Computed values

- nickel monoaluminide [#221], stretched along [100] with all other stress components relaxed to a constant 2 GPa hydrostatic tension, stress and strain in excess of their hydrostatic values: DFT-r2SCAN (remark: past the first instability in r2SCAN) shortest Ni-Ni distance (among the unstrained crystal's neighbours, at the highest stress) 2.55 Å, longest Ni-Ni distance (among the unstrained crystal's neighbours, at the highest stress) 4.59 Å, shortest Al-Al distance (among the unstrained crystal's neighbours, at the highest stress) 2.55 Å, longest Al-Al distance (among the unstrained crystal's neighbours, at the highest stress) 4.59 Å, shortest Ni-Al distance (among the unstrained crystal's neighbours, at the highest stress) 2.92 Å, longest Ni-Al distance (among the unstrained crystal's neighbours, at the highest stress) 2.92 Å
- amorphous oxide with a metal composition of In:Ga:Zn = 10:1:1, O atom (bonded to 4 In; 2.80 Å from the defect) at an O vacancy (charge 0; the missing O was bonded to 4 In; nearest metals In at 1.8 Å, In at 2.0 Å, In at 2.4 Å, In at 2.7 Å and In at 3.9 Å): HSE06 on r²SCAN geometries (remark: such values missed their lab check; a learned potential made the glass) quadrupole coupling C_Q of ¹⁷O -2.52 MHz
- palladium silicide [#189], B at a vacancy trap on the Si sublattice, energetically preferred inequivalent Si site, B surrounded by 9 Pd, with vacancy formation, μ(B) set by B2H6 giving off H2, removed Si relative to the element: r²SCAN+rVV10 on rescaled r²SCAN geometries (remark: not checked against measurements) solution energy (without zero-point energy) 1.81 eV, solution energy (with zero-point energy from r2SCAN) 1.42 eV
- amorphous oxide with a metal composition of In:Ga:Zn = 5:1:3, In atom (bonded to 5 O at 2.07 to 2.20 Å), quenched sample no. 5, free of defects: HSE06 on r²SCAN geometries (remark: such values missed their lab check, which had only other elements; a learned potential made the glass) quadrupole coupling C_Q of ¹¹⁵In -186 MHz
- CH3C(CH2)CH2 adsorbed on Al-terminated Ni2Al3(10-11): RPBE//rev-vdW-DF2 (remark: the same calculation in rev-vdW-DF2 missed its lab check) formation energy (against CH4(g) and H2(g)) 3.34 eV
- silicon (100) surface (2×1) whose dimers each carry one hydrogen atom and one NH2 group, with all the groups on the same side of the row, C atom (bonded to H, O and 2 C) of intact adsorbed AlMe2(OiPr), areal coverage of 0.85 per square nanometer: r²SCAN+rVV10 bond length C-H 1.10 Å, bond length C-O 1.42 Å, bond length C-C 1.52 Å, height above the adsorbate-free surface's top heavy atom 2.0 Å
- 3C-silicon carbide, silicon self-interstitial, 3C polytype, charge +3, spin 1/2, about C3v symmetry, nucleus: C with 4 Si at 1.82 to 1.90 Å, 3.65 Å from the atom with the most spin, mean of 3 alike: r²SCAN on HSE06 geometries (remark: the cell is far too small for this state; in a test radical the isotropic part was over 25% off the all-electron value) isotropic ¹³C hyperfine coupling a 29.7 MHz, axial ¹³C hyperfine coupling b (A∥ = a + 2b) 0.06 MHz
- loss of one N atom from adsorbed N2O to the Rh(111) surface, leaving NO* and N*, at a PF3 precoverage of 3.0 per nm², cell cross-section 1.01 nm^2: harmonic transition-state theory on optB88-vdW//rev-vdW-DF2 (remark: the same calculation in rev-vdW-DF2 missed its lab check on clean surfaces' barriers; the saddle is mainly another motion than the bond's breaking) log10 of the forward rate constant in s⁻¹ (200 °C) 10.8, log10 of the forward rate constant in s⁻¹ (300 °C) 11.0, log10 of the forward rate constant in s⁻¹ (400 °C) 11.1, log10 of the backward rate constant in s⁻¹ (300 °C, per site at unit coverages) -3.8, log10 of the reaction probability per collision from the gas (300 °C, if the layer doesn't block it) -0.2